r²SCAN+rVV10//rev-vdW-DF2 predicts that the reaction Ir(MeCp)(cod)* + H* → Ir(cod)* + MeCpH* on Ir(100) (MeCpH: 1-methylcyclopentadiene, cod: 1,5-cyclooctadiene) (remark: the same calculation in rev-vdW-DF2 missed its lab check; the path may rise further; only an estimate, as no saddle converged) has an activation barrier from the separately adsorbed reactants of 0.03 eV.